Calculated properties

According to r2SCAN+rVV10//rev-vdW-DF2, the MoSi$_{2}$(10$\bar{1}$1) surface reaction (CH$_{3}$)$_{3}$CNH* → (CH$_{3}$)$_{3}$CN* + H* (hexagonal crystal structure, Si-terminated slab) (remark: not checked against measurements) has a reaction energy relative to isolated adsorbed species, without coadsorbate interactions of 0.04 eV. At the r²SCAN level, tetragonal ditungsten nitride [I4$_{1}$/amd] (crystal structure from r2SCAN) (remark: the lattice has imaginary phonons at 295 K in one or more functionals) shows a (ρ₀λ)_a, constant mean free path of 8.14 ×10⁻¹⁶ Ω m², a product of bulk resistivity and electron mean free path for current along c, with constant mean free path of 10.5 ×10⁻¹⁶ Ω m² and a constant-mean-free-path ρλ (harmonic mean over the three principal axes) of 8.80 ×10⁻¹⁶ Ω m². At the PBE0-D3(BJ) level, gaseous ZrCp2(NMe2)2 shows a permanent dipole moment of 0.66 D, a highest occupied molecular orbital eigenvalue, ε$_{HOMO}$ of -5.26 eV, a computed H-L gap of 4.73 eV, a zero-point vibrational correction of 873.8 kJ/mol, a S°_298 of 571 J/(mol K) and a harmonic wavenumber of the strongest infrared band of 2948 cm^-1. According to r²SCAN, a hydroxyl's O at interstitial H (charge +1) in indium gallium oxide (amorphous, 1 In per 1 Ga) (remark: such values missed their lab check; a learned potential made the glass; some sites include a lasting rearrangement of the glass) has a size of the quadrupole coupling C_Q of ¹⁷O (mean over the 3 sites where it's bonded to 3 In) of 5.31 MHz and an absolute value of C_Q(¹⁷O), averaged over the 4 sites with 1 In + 1 Ga coordination of 5.60 MHz. According to HSE06 (relaxed in HSE06) + transition-state theory with r2SCAN prefactors, an O vacancy in amorphous In-Ga-Zn oxide (In:Ga:Zn = 3:1:2) (168-atom sample no. 1) (remark: a learned potential made the glass; not checked against measurements; corrected for the glass's own relaxation) has an E$_{a}$(D) of the defect (q = +2, 100–400 °C) of 1.33 eV and a log10 of the pre-exponential factor of the diffusion coefficient in cm²/s, q = +2, from 100 to 400 °C of -1.2. At the ωB97X-D3(BJ) level, the product complex of the gas-phase reaction Al(CH3)3 + Si(OH)3(Si(OH)3) → Al(Si(OH)3)(CH3)2 + Si(OH)3(CH3) (singlet; second reactant: a molecular model of an oxygen vacancy, which is an Si-Si bond; surface modeled: silica) shows a ΔS with respect to the free reactants at 298 K and 1 bar of -198.3 J/(mol K), a bond length d_Al–O of the additional bond between the two reacting species of 1.96 Å, an order of the additional aluminum-oxygen bond between the two reacting species from Mayer analysis of 0.53 and an overall charge on the first reactant's atoms by Hirshfeld (stockholder) partitioning of -0.10 e. At the RPBE on rescaled r2SCAN geometries level, a freestanding 3.92-nm-thick (111)-oriented thin film of cubic copper [Fm$\bar{3}$m] (19 monolayers) (remark: not checked against measurements) shows an excess energy with respect to bulk at 0 K of 0.042 eV/atom and an excess energy normalized by the nominal surface area at 0 K of 1.09 J/m^2. According to r2SCAN-D4/SMD//B3LYP-D4 with no outer waters, the aqueous conversion of [Co(HO2)(H2O)5]²⁺ (octahedral, quintet, ligand bound by 1 O, protonated at O) to [Co(HO2)(H2O)5]²⁺ (octahedral, singlet, ligand bound by 1 O, protonated at O) (ligand, in any protonation state: peroxide) (remark: not checked against measurements; a ligand is largely a radical, so the oxidation state is only formal) has a standard Gibbs free energy change at 25 °C of 12.5 kJ/mol. At the PBEsol ΔSCF on r2SCAN geometries level, an added O atom (bonded to 6 Ti at 2.19 to 2.24 Å; 4.3 Å into the electrode from the electrode's outer plane) at O on N's site (4.3 Å into the electrode from the electrode's outer plane) in a stack of metal-insulator-metal stack (amorphous HfO$_{2}$, TiN(001) electrodes, O excess of 5.2 atoms/nm²) (remark: atoms' shifts narrowly missed their lab check; one small model of the interface; the stack has a lower, rebuilt form; the shift's zero is unsure by a few tenths of an eV; includes this model's interface dipole) shows an O 1s XPS chemical shift from the mean binding energy 3–5.5 Å from the metal electrode in defect-free amorphous HfO$_{2}$ of 1.36 eV, an initial-state part of the O 1s XPS chemical shift, measured from the mean line position 3–5.5 Å away from the metal in amorphous HfO$_{2}$ with the defect absent of 2.21 eV and a final-state (screening) contribution to the O 1s binding-energy shift with respect to the mean peak position 3–5.5 Å from the metal in amorphous HfO$_{2}$ without the defect of -0.85 eV. According to GGA-PBEsol, Sr-site-substituted SrTiO$_{3}$ in the perovskite structure (4 Ca per 8 f.u.) (one quasi-random cell, (001) film at +1% biaxial strain, space group Pm, pseudocubic axes a ≤ b, single domain at 0 K and fixed strain) (remark: the same calculation in r2SCAN+rVV10 missed its lab check; the perovskite cell's tilts and polarity may come from its cation order; for one orientation of the dopants; the cell is polar, so this may be a frozen ferroelectric's response; omits the quantum motion that keeps real SrTiO3 non-polar) has a minimum principal static relative permittivity of 34.9, a second-largest principal static dielectric constant of 95.1 and a largest eigenvalue of the static dielectric tensor of 114. At the RPBE//rev-vdW-DF2 level, the reaction MoBr4* → MoBr3* + Br* on Mo(110) (remark: the path may rise further; it probably has a faster way to split; only an estimate, as no saddle converged; a reactant or product has no intact minimum; further bonds break past the saddle) shows a barrier height from the adsorbed reactant to the transition state of 0.00 eV and an E$_{TS}$ − E(gas-phase reactant) of -4.07 eV. At the LAK on r2SCAN geometries level, a Zn atom (bonded to 4 O; 3.51 Å from the defect) at interstitial H (charge -1; as H on metal; nearest metals Zn at 1.6 Å, Zn at 2.6 Å, Ga at 2.7 Å, Zn at 3.1 Å and In at 3.1 Å) in amorphous InGaZnO4 of low density (5.24 g/cm³) (remark: such values missed their lab check; a learned potential made the glass; usually not the lowest form at this charge) shows a ⁶⁷Zn quadrupolar coupling constant C_Q of 25.9 MHz.